With HSE03, we obtain for the neutral point defect V$_{Au}$ in MgScAu$_2$ (space group #194) (32-atom host supercell) a density of states within about 0.4 eV of the Fermi level of 0.486 states/eV per atom.
Calculations on a neutral Sr vacancy in SrMg9Y2 (space group R-3m) (48-atom cell) with DFT-HSE06 yield a density of states within about 0.4 eV of the Fermi level of 0.663 states/eV per atom.
Calculations on W-site Br in WAlO4 (space group Cmmm) (1 out of 4) with HISS (remark: doubtful: the cell isn't fully relaxed) yield a density of states within about 0.4 eV of the Fermi level of 0.158 states/eV per atom.
Calculations on Cd substituting for Ir in Ba2IrO4 (space group I4/mmm) (1 in 5) with DFT-HSE06 yield a density of states within about 0.4 eV of the Fermi level of 0.286 states/eV per atom.
Calculations on the point defect Ge$_{Si}$ in SrZnSi (space group #194) (1 of 8 replaced) with DFT-HSE06 yield a density of states within about 0.4 eV of the Fermi level of 0.158 states/eV per atom.
Calculations on the point defect Au$_{Ag}$ in NiAgCu$_2$In$_2$ (space group #156) (1 of 6 replaced) with SCAN+rVV10 yield a density of states within about 0.4 eV of the Fermi level of 0.331 states/eV per atom.
Calculations on the neutral point defect V$_{Al}$ (5-fold site) in La$_2$Zn$_4$Al$_3$Si (space group #115) (40-atom host supercell) with DFT-r2SCAN yield a density of states within about 0.4 eV of the Fermi level of 0.307 states/eV per atom.
With DFT-r2SCAN, we obtain for the point defect Zn$_{Al}$ (next to 4 Co and 4 Ti) in TiTaCo$_2$Al$_4$ (space group #99) (dopant: Zn, 6.25%) a density of states within about 0.4 eV of the Fermi level of 0.632 states/eV per atom.
Calculations on the point defect Al$_{Si}$ (next to 2 Hf, 2 Mo and 2 Pt) in HfMoPt$_4$Si$_6$ (space group #6) (1 of 12 replaced) with DFT-PBEsol yield a density of states within about 0.4 eV of the Fermi level of 0.317 states/eV per atom.
Calculations on the point defect Ge$_{Ga}$ in Mg$_9$InGa$_2$ (space group #123) (dopant: Ge, 12.5%) with HSE03 yield a density of states within about 0.4 eV of the Fermi level of 0.359 states/eV per atom.
With DFT-HSE06, we obtain for the point defect Au$_{Cu}$ in MgYCu$_4$ (space group #216) (1 of 16 replaced) a density of states within about 0.4 eV of the Fermi level of 0.342 states/eV per atom.
With DFT-r2SCAN, we obtain for the neutral point defect V$_{Zn}$ (14-fold site) in HfCo$_4$Zn$_8$ (space group #12) (26-atom host supercell) a density of states within about 0.4 eV of the Fermi level of 0.462 states/eV per atom, a spin polarisation near the Fermi level of -15.59 %, a net spin moment of the cell of 11.01 μB and a largest spin moment on one atom of 1.553 μB.
With DFT-PBEsol, we obtain for the point defect O$_{C}$ in Hf$_3$CSb (space group #63) (1 of 6 replaced) a density of states within about 0.4 eV of the Fermi level of 0.393 states/eV per atom.
Calculations on a neutral O vacancy (6-fold site) in Ca6NbO8 (space group I4/mmm) (30-atom cell) with MS1 yield a density of states within about 0.4 eV of the Fermi level of 0.419 states/eV per atom.
With DFT-HSE06, we obtain for CaYPd$_6$ (space group #187) a density of states within about 0.4 eV of the Fermi level of 0.299 states/eV per atom.
With DFT-PBEsol, we obtain for Al substituting for Sn (next to 1 Ag and 5 Sb) in AgSn5Sb4 (space group Fmmm) (1 in 15) a density of states within about 0.4 eV of the Fermi level of 0.483 states/eV per atom.
Calculations on the point defect Hf$_{Ta}$ in 2H-tantalum disulphide (dopant: Hf, 12.5%) with SCAN+rVV10 (remark: doubtful: the cells may differ in a second way, such as a distortion that only some of them made, so their differences needn't come from the stated change) yield a density of states within about 0.4 eV of the Fermi level of 0.521 states/eV per atom.
With HSE12s, we obtain for the point defect Ge$_{Si}$ in MgNiSi (space group #139) (1 of 10 replaced) a density of states within about 0.4 eV of the Fermi level of 0.305 states/eV per atom.
With AM05, we obtain for the point defect Sn$_{Sb}$ (5-fold site) in Sr$_2$Rh$_4$BiSb$_3$ (space group #21) (1 of 9 replaced) a density of states within about 0.4 eV of the Fermi level of 0.661 states/eV per atom.
With DFT-HSE06, we obtain for CaLaRh$_2$ (space group #123) a density of states within about 0.4 eV of the Fermi level of 0.315 states/eV per atom.
Calculations on the point defect La$_{Y}$ in Y$_2$FePt$_3$Si$_4$ (space group #21) (1 of 6 replaced) with optB88-vdW yield a density of states within about 0.4 eV of the Fermi level of 0.450 states/eV per atom.
With rev-vdW-DF2, we obtain for the point defect Ga$_{Sn}$ in ordered Sn$_{0.125}$Si$_{0.875}$ (space group #11) (1 of 8 replaced) a density of states within about 0.4 eV of the Fermi level of 0.113 states/eV per atom.
With DFT-PBEsol, we obtain for the point defect Hg$_{Al}$ (site 4 of 6) in GaAl$_6$P$_6$Sb (space group #8) (1 of 18 replaced) a density of states within about 0.4 eV of the Fermi level of 0.074 states/eV per atom.
With DFT-r2SCAN, we obtain for V$_6$AuSi (space group #200) a density of states within about 0.4 eV of the Fermi level of 1.018 states/eV per atom, a spin polarisation near the Fermi level of -1.15 % and a largest spin moment on one atom of 0.420 μB.